Computed values

formula	symmetry	functional	remark	result
CuMnIn2Se4	I-42m, #121	r2SCAN+rVV10	-	C11 58.7 GPa; C12 40.4 GPa; C13 45.2 GPa; C33 57.3 GPa; C44 11.8 GPa; C66 4.4 GPa
RbNdF4	Pnma, #62	r²SCAN	4f levels left out	E_above_hull 0.0 meV per atom; ρ 5.28 g/cm3
La6HfO12	R-3, #148	r²SCAN	-	La-5d N(EF) per eV per La atom 0.038; La-4f N(EF) per eV per La atom 0.057; Hf-5d N(EF) per eV per Hf atom 0.010; O-2p N(EF) per eV per O atom 0.67
K3LaSb2O6	P-3m1, #164	r²SCAN	-	NN Sb–O separation 1.93 angstrom; NN La–O separation 2.39 angstrom; NN K–O separation 2.87 angstrom
YScSb2	Pmmn	r2SCAN+rVV10	-	ε2 at 0.5 eV excluding the intraband (Drude) term 3.6; ε2 at 0.75 eV excluding the intraband (Drude) term 1.3; ε2 at 1 eV excluding the intraband (Drude) term 12; ε2 at 1.25 eV excluding the intraband (Drude) term 16; ε2 at 1.5 eV excluding the intraband (Drude) term 16; ε2 at 2 eV excluding the intraband (Drude) term 14
Y2RuAuC	P4/mmm, #123	r²SCAN	-	ρλ along the worst axis 18.9 ×10⁻¹⁶ Ω m²
Zr3Ta2Ge3	P63/mcm, #193	r²SCAN	-	DOS at the Fermi level 0.54 per eV per atom
Sr2MgPd3Al4	P-4m2, #115	r²SCAN	-	occupation n_4d per Pd atom 9.4; band center ε_4d − EF of occupied Pd states -3.44 eV; occupation n_3p per Al atom 2.4; band center ε_3p − EF of occupied Al states -2.32 eV
LaBiS	P4/nmm, #129	r2SCAN+rVV10	-	occupation n_5d per La atom 1.8; occupation n_4f per La atom 0.2; band center ε_4f − EF of occupied La states -2.13 eV; occupation n_6s per Bi atom 1.7; band center ε_6s − EF of occupied Bi states -10.83 eV; occupation n_6p per Bi atom 3.3
Rh2Ir7Pt	P-1, #2	r²SCAN	-	mean Bader atomic volume of rhodium 12.9 Å³; mean Bader atomic volume of iridium 14.5 Å³; mean Bader atomic volume of platinum 14.7 Å³
Ca2PtAu2	C2/m, #12	r²SCAN	-	enthalpy of formation -0.81 eV atom⁻¹
KRaCuF6	P312, #149	r²SCAN	-	density-of-states mass of conduction electrons 45 m_e; conduction-band effective DOS at room temperature 7.6e+21 cm^-3; energy separation to the next conduction band of the same spin 0.00 eV; valence-band density-of-states effective mass 40 m_e; 300 K effective density of valence-band states NV 6.4e+21 cm^-3; energy separation to the next valence band of the same spin 0.00 eV
GdCu(SeO3)2Cl	P-1, #2	r2SCAN+U	-	occupation n_5d per Gd atom 1.1; band center ε_5d − E_VBM of occupied Gd states -3.14 eV; occupation n_4f per Gd atom 7.1; band center ε_4f − E_VBM of occupied Gd states -2.93 eV; occupation n_3d per Cu atom 9.2; band center ε_3d − E_VBM of occupied Cu states -3.16 eV
HfNi6Sn	P4/mmm, #123	r²SCAN	-	occupation n_5d per Hf atom 3.3; band center ε_5d − EF of occupied Hf states -3.16 eV; occupation n_3d per Ni atom 8.9; band center ε_3d − EF of occupied Ni states -1.91 eV; occupation n_5s per Sn atom 1.4; band center ε_5s − EF of occupied Sn states -8.67 eV
La4SnSeS2	P2/m, #10	r2SCAN+rVV10	-	DOS at the Fermi level (SOC included) 0.40 per eV per atom
Zr3BBi	Cmcm, #63	r²SCAN	-	unscreened intraband plasma energy 3.40 eV; minimum principal-axis bare plasma energy ħω_p,min 3.02 eV; position of the lowest plasmon resonance 16.99 eV; solar energy absorption of an opaque layer 50 %; daylight transmittance of a 10 nm film 27 %; width of the photon-energy range with hyperbolic dispersion 0.00 eV
PdPtZn2	P4/mmm, #123	r²SCAN	-	unscreened plasma frequency 6.96 eV; rms Fermi velocity ⟨v_F²⟩^(1/2) 11.9 ×10⁵ m/s; ρ0λ product 12.5 ×10⁻¹⁶ Ω m²; ħω_p,min 5.98 eV; max. plasma freq. 8.59 eV; product of bulk resistivity and mean free path (ρ0λ) along the optimal axis 8.20 ×10⁻¹⁶ Ω m²
Ba5Al3F19	I4/m	HSE06	-	calculated band gap 9.27 eV
Na2Co3Cl8	R-3m, #166	r2SCAN+U	-	mean Bader atomic volume of sodium 9.6 Å³; mean Bader atomic volume of cobalt 10.7 Å³; mean Bader atomic volume of chlorine 29.2 Å³
TiFeRhPt	I-4m2, #119	r²SCAN	-	C11 281 GPa; C12 170 GPa; C13 175 GPa; C33 311 GPa; C44 104 GPa; C66 120 GPa
SrMg2Al	Cmcm	r²SCAN	-	enthalpy of formation -0.14 eV atom⁻¹
BaAu2Br8	I422, #97	r2SCAN+rVV10 shifted to the HSE06 gap	-	calculated energy difference ΔE (absorption onset minus band gap) 0.26 eV; energy at which direct absorption first reaches 10 per micrometre 2.29 eV; direct absorption coefficient at 589 nm 5.3 per μm; maximum theoretical PV efficiency for a 0.5-micrometer-thick absorber (direct absorption only) 20.3 %
RbNaPuBr6	P-31c, #163	HSE06	-	calculated band gap 2.27 eV
AgMn(IO3)3	P-1, #2	r2SCAN+rVV10	-	electron effective mass along a direction 22° from [100] 0.89 m_e; me* along [1−11] 3.5 m_e; electron m* at 11° relative to [011] 28 m_e